First-principles data

crystal; symmetry; case; theory; remark; total spin magnetic moment of the cell [μB]; largest on-site spin moment [μB]
SnGeO4; Pmn21; neutral Sn vacancy, 24-atom cell; DFT-r2SCAN; -; 4; 0.647
La2ReO5; P4/n; neutral O vacancy (site 3 of 4), 32-atom cell; DFT-PBEsol; -; 0.002; 0.002
Al₂GaO₆Sc; R3; neutral V_Ga defect, 40-atom supercell; rSCAN; -; 3; 0.440
GaIn₃SSe₃; P3m1; Cd_In defect (next to 1 In and 3 S), 8.33% Cd substitution; PBE+D4; doubtful; 0.218; 0.043
TiO2; Fd-3m; F substituting for O, 25% F; PBE+U; doubtful; 0.000; 0.000
MgZnTe2; P-4m2; Ga substituting for Zn, 1 in 8; DFT-PBEsol; doubtful: the moment doesn't fit the electron count, so bands are partly filled on this k-mesh; 0.726; 0.156
ordered GaAs₀.₈Sb₀.₂; Cm; neutral V_Ga defect (site 3 of 5), 30-atom supercell; DFT-PBEsol; doubtful: the moment doesn't fit the electron count, so bands are partly filled on this k-mesh; 0.556; 0.051
AlLiO₆Sn₂; R3; neutral V_Li defect, 40-atom supercell; PBE+D3; -; 1; 0.203
Li₇O₆Ta; R3; N_O defect (6-fold site), 8.33% N substitution; DFT-PBEsol; -; 1; 0.497
thorium titanate; C2/c; Mn_Ti defect, substitution level 1/8; DFT-PBEsol; -; 3; 2.331
Hg4SeTe3; R3m; neutral Hg interstitial, 32-atom cell; DFT (LDA); -; 0.000; 0.000
zinc orthotellurate; R3; neutral V_Zn defect (site 3 of 3), 40-atom supercell; DFT-PBEsol; -; 2; 0.122